Relaxed structures from a DFT study of CoAl (Pm-3m); in biaxial tension in (111)

They can include metastable forms, forms that only their symmetry keeps from distorting, and reference structures, such as a clean host or a free molecule. Many lattices were held, and may come from another functional.

The crystal (CoAl), relaxed in r2SCAN with its biaxial tensile strain held at 0.8% and its other strains free:
{"group": "R-3m", "cell": {"a": 4.02, "c": 4.868}, "sites": [["Al", "3b", 0, 0, 0.5], ["Co", "3a", 0, 0, 0]]}

The crystal (CoAl), relaxed in r2SCAN with its biaxial tensile strain held at 2% and its other strains free:
{"group": "R-3m", "cell": {"a": 4.068, "c": 4.847}, "sites": [["Al", "3b", 0, 0, 0.5], ["Co", "3a", 0, 0, 0]]}

The crystal (CoAl), relaxed in r2SCAN with its biaxial tensile strain held at 4% and its other strains free:
{"group": "R-3m", "cell": {"a": 4.147, "c": 4.816}, "sites": [["Al", "3b", 0, 0, 0.5], ["Co", "3a", 0, 0, 0]]}

The crystal (CoAl), relaxed in r2SCAN with its biaxial tensile strain held at 6% and its other strains free:
{"group": "R-3m", "cell": {"a": 4.227, "c": 4.791}, "sites": [["Al", "3b", 0, 0, 0.5], ["Co", "3a", 0, 0, 0]]}

The crystal (CoAl), relaxed in r2SCAN with its biaxial tensile strain held at 8% and its other strains free:
{"group": "R-3m", "cell": {"a": 4.307, "c": 4.768}, "sites": [["Al", "3b", 0, 0, 0.5], ["Co", "3a", 0, 0, 0]]}

The crystal (CoAl), relaxed in r2SCAN with its biaxial tensile strain held at 10% and its other strains free:
{"group": "R-3m", "cell": {"a": 4.387, "c": 4.75}, "sites": [["Al", "3b", 0, 0, 0.5], ["Co", "3a", 0, 0, 0]]}

The crystal (CoAl), relaxed in r2SCAN with its biaxial tensile strain held at 12% and its other strains free:
{"group": "R-3m", "cell": {"a": 4.466, "c": 4.732}, "sites": [["Al", "3b", 0, 0, 0.5], ["Co", "3a", 0, 0, 0]]}

The crystal (CoAl), relaxed in r2SCAN with its biaxial tensile strain held at 14% and its other strains free:
{"group": "R-3m", "cell": {"a": 4.546, "c": 4.721}, "sites": [["Al", "3b", 0, 0, 0.5], ["Co", "3a", 0, 0, 0]]}

The crystal (CoAl), relaxed in r2SCAN with its biaxial tensile strain held at 16% and its other strains free:
{"group": "R-3m", "cell": {"a": 4.626, "c": 4.703}, "sites": [["Al", "3b", 0, 0, 0.5], ["Co", "3a", 0, 0, 0]]}

The crystal (CoAl), relaxed in r2SCAN with its biaxial tensile strain held at 18% and its other strains free:
{"group": "R-3m", "cell": {"a": 4.706, "c": 4.694}, "sites": [["Al", "3b", 0, 0, 0.5], ["Co", "3a", 0, 0, 0]]}

The crystal (CoAl), relaxed in r2SCAN with its biaxial tensile strain held at 22% and its other strains free:
{"group": "R-3m", "cell": {"a": 4.865, "c": 4.677}, "sites": [["Al", "3b", 0, 0, 0.5], ["Co", "3a", 0, 0, 0]]}

The crystal (CoAl), relaxed in r2SCAN with its biaxial tensile strain held at 24% and its other strains free:
{"group": "R-3m", "cell": {"a": 4.945, "c": 4.664}, "sites": [["Al", "3b", 0, 0, 0.5], ["Co", "3a", 0, 0, 0]]}

The crystal (CoAl), relaxed in r2SCAN with its biaxial tensile strain held at 20% and its other strains free:
{"group": "R-3m", "cell": {"a": 4.785, "c": 4.685}, "sites": [["Al", "3b", 0, 0, 0.5], ["Co", "3a", 0, 0, 0]]}

The crystal (CoAl), relaxed in PBEsol with its biaxial tensile strain held at 0.8% and its other strains free:
{"group": "R-3m", "cell": {"a": 4.026, "c": 4.874}, "sites": [["Al", "3b", 0, 0, 0.5], ["Co", "3a", 0, 0, 0]]}

The crystal (CoAl), relaxed in PBEsol with its biaxial tensile strain held at 2% and its other strains free:
{"group": "R-3m", "cell": {"a": 4.074, "c": 4.851}, "sites": [["Al", "3b", 0, 0, 0.5], ["Co", "3a", 0, 0, 0]]}

The crystal (CoAl), relaxed in PBEsol with its biaxial tensile strain held at 4% and its other strains free:
{"group": "R-3m", "cell": {"a": 4.154, "c": 4.818}, "sites": [["Al", "3b", 0, 0, 0.5], ["Co", "3a", 0, 0, 0]]}

The crystal (CoAl), relaxed in PBEsol with its biaxial tensile strain held at 6% and its other strains free:
{"group": "R-3m", "cell": {"a": 4.233, "c": 4.791}, "sites": [["Al", "3b", 0, 0, 0.5], ["Co", "3a", 0, 0, 0]]}

The crystal (CoAl), relaxed in PBEsol with its biaxial tensile strain held at 8% and its other strains free:
{"group": "R-3m", "cell": {"a": 4.313, "c": 4.767}, "sites": [["Al", "3b", 0, 0, 0.5], ["Co", "3a", 0, 0, 0]]}

The crystal (CoAl), relaxed in PBEsol with its biaxial tensile strain held at 10% and its other strains free:
{"group": "R-3m", "cell": {"a": 4.393, "c": 4.748}, "sites": [["Al", "3b", 0, 0, 0.5], ["Co", "3a", 0, 0, 0]]}

The crystal (CoAl), relaxed in PBEsol with its biaxial tensile strain held at 12% and its other strains free:
{"group": "R-3m", "cell": {"a": 4.473, "c": 4.731}, "sites": [["Al", "3b", 0, 0, 0.5], ["Co", "3a", 0, 0, 0]]}

The crystal (CoAl), relaxed in PBEsol with its biaxial tensile strain held at 14% and its other strains free:
{"group": "R-3m", "cell": {"a": 4.553, "c": 4.715}, "sites": [["Al", "3b", 0, 0, 0.5], ["Co", "3a", 0, 0, 0]]}

The crystal (CoAl), relaxed in PBEsol with its biaxial tensile strain held at 16% and its other strains free:
{"group": "R-3m", "cell": {"a": 4.633, "c": 4.703}, "sites": [["Al", "3b", 0, 0, 0.5], ["Co", "3a", 0, 0, 0]]}

The crystal (CoAl), relaxed in PBEsol with its biaxial tensile strain held at 18% and its other strains free:
{"group": "R-3m", "cell": {"a": 4.713, "c": 4.689}, "sites": [["Al", "3b", 0, 0, 0.5], ["Co", "3a", 0, 0, 0]]}

The crystal (CoAl), relaxed in PBEsol with its biaxial tensile strain held at 22% and its other strains free:
{"group": "R-3m", "cell": {"a": 4.872, "c": 4.667}, "sites": [["Al", "3b", 0, 0, 0.5], ["Co", "3a", 0, 0, 0]]}

The crystal (CoAl), relaxed in PBEsol with its biaxial tensile strain held at 24% and its other strains free:
{"group": "R-3m", "cell": {"a": 4.952, "c": 4.658}, "sites": [["Al", "3b", 0, 0, 0.5], ["Co", "3a", 0, 0, 0]]}

The crystal (CoAl), relaxed in PBEsol with its biaxial tensile strain held at 26% and its other strains free:
{"group": "R-3m", "cell": {"a": 5.032, "c": 4.649}, "sites": [["Al", "3b", 0, 0, 0.5], ["Co", "3a", 0, 0, 0]]}

The crystal (CoAl), relaxed in PBEsol with its biaxial tensile strain held at 20% and its other strains free:
{"group": "R-3m", "cell": {"a": 4.793, "c": 4.68}, "sites": [["Al", "3b", 0, 0, 0.5], ["Co", "3a", 0, 0, 0]]}

The crystal (CoAl), relaxed in RPBE with its biaxial tensile strain held at 0.8% and its other strains free:
{"group": "R-3m", "cell": {"a": 4.096, "c": 4.959}, "sites": [["Al", "3b", 0, 0, 0.5], ["Co", "3a", 0, 0, 0]]}

The crystal (CoAl), relaxed in RPBE with its biaxial tensile strain held at 2% and its other strains free:
{"group": "R-3m", "cell": {"a": 4.145, "c": 4.936}, "sites": [["Al", "3b", 0, 0, 0.5], ["Co", "3a", 0, 0, 0]]}

The crystal (CoAl), relaxed in RPBE with its biaxial tensile strain held at 4% and its other strains free:
{"group": "R-3m", "cell": {"a": 4.226, "c": 4.902}, "sites": [["Al", "3b", 0, 0, 0.5], ["Co", "3a", 0, 0, 0]]}

The crystal (CoAl), relaxed in RPBE with its biaxial tensile strain held at 6% and its other strains free:
{"group": "R-3m", "cell": {"a": 4.307, "c": 4.877}, "sites": [["Al", "3b", 0, 0, 0.5], ["Co", "3a", 0, 0, 0]]}

The crystal (CoAl), relaxed in RPBE with its biaxial tensile strain held at 8% and its other strains free:
{"group": "R-3m", "cell": {"a": 4.388, "c": 4.853}, "sites": [["Al", "3b", 0, 0, 0.5], ["Co", "3a", 0, 0, 0]]}

The crystal (CoAl), relaxed in RPBE with its biaxial tensile strain held at 10% and its other strains free:
{"group": "R-3m", "cell": {"a": 4.47, "c": 4.835}, "sites": [["Al", "3b", 0, 0, 0.5], ["Co", "3a", 0, 0, 0]]}

The crystal (CoAl), relaxed in RPBE with its biaxial tensile strain held at 12% and its other strains free:
{"group": "R-3m", "cell": {"a": 4.551, "c": 4.816}, "sites": [["Al", "3b", 0, 0, 0.5], ["Co", "3a", 0, 0, 0]]}

The crystal (CoAl), relaxed in RPBE with its biaxial tensile strain held at 14% and its other strains free:
{"group": "R-3m", "cell": {"a": 4.632, "c": 4.804}, "sites": [["Al", "3b", 0, 0, 0.5], ["Co", "3a", 0, 0, 0]]}

The crystal (CoAl), relaxed in RPBE with its biaxial tensile strain held at 16% and its other strains free:
{"group": "R-3m", "cell": {"a": 4.713, "c": 4.786}, "sites": [["Al", "3b", 0, 0, 0.5], ["Co", "3a", 0, 0, 0]]}

The crystal (CoAl), relaxed in RPBE with its biaxial tensile strain held at 18% and its other strains free:
{"group": "R-3m", "cell": {"a": 4.795, "c": 4.775}, "sites": [["Al", "3b", 0, 0, 0.5], ["Co", "3a", 0, 0, 0]]}

The crystal (CoAl), relaxed in RPBE with its biaxial tensile strain held at 22% and its other strains free:
{"group": "R-3m", "cell": {"a": 4.957, "c": 4.757}, "sites": [["Al", "3b", 0, 0, 0.5], ["Co", "3a", 0, 0, 0]]}

The crystal (CoAl), relaxed in RPBE with its biaxial tensile strain held at 24% and its other strains free:
{"group": "R-3m", "cell": {"a": 5.038, "c": 4.747}, "sites": [["Al", "3b", 0, 0, 0.5], ["Co", "3a", 0, 0, 0]]}

The crystal (CoAl), relaxed in RPBE with its biaxial tensile strain held at 20% and its other strains free:
{"group": "R-3m", "cell": {"a": 4.876, "c": 4.767}, "sites": [["Al", "3b", 0, 0, 0.5], ["Co", "3a", 0, 0, 0]]}
